Simulation summary

DFT (r2SCAN) gives Ca₂Ru₂Si₂B [C2/m] a Ru quadrupolar coupling constant CQ (absolute value) of 64.4 MHz, a highest pure quadrupole resonance frequency of ruthenium of 18.8 MHz, a silicon electric field gradient (Vzz) of 4.13 ×10²¹ V/m², an asymmetry parameter of the electric field gradient at Si of 0.88, a boron electric field gradient (Vzz) of -1.84 ×10²¹ V/m² and an asymmetry parameter of the electric field gradient at B of 0.33.
DFT (r2SCAN) predicts that ScNbMn4 [R3m] has a Nb quadrupolar coupling constant CQ (absolute value) of 18.9 MHz and a highest pure quadrupole resonance frequency of niobium of 3.14 MHz.